C (Fd-3m), O on C's site next to O on C's site, charge -1, spin 1/2, about Cs symmetry, nucleus: C with 4 C at 1.53 to 1.55 Å, 2.35 Å from the atom with the most spin by r2SCAN on HSE06 geometries (remark: in a test radical the isotropic part was over 25% off the all-electron value) → carbon-13 contact hyperfine coupling 30.4 MHz, dipolar ¹³C hyperfine coupling constant T (A∥ = a$_{iso}$ + 2T) 2.76 MHz
β-SiC, Pt$_{\mathrm{Si}}$ center, 3C polytype, charge -1, spin 3/2, about Td symmetry, nucleus: C with 4 Si at 1.87 to 1.90 Å, 4.77 Å from the atom with the most spin, mean of 12 alike by HSE06 → carbon-13 contact hyperfine coupling 7.19 MHz, dipolar ¹³C hyperfine coupling constant T (A∥ = a$_{iso}$ + 2T) 0.87 MHz, Voronoi spin population of the atom 0.024 electrons, s-projected spin magnetization within the atom's PAW sphere 0.003 electrons, N$_{p}$↑ − N$_{p}$↓ in the atom's PAW sphere 0.013 electrons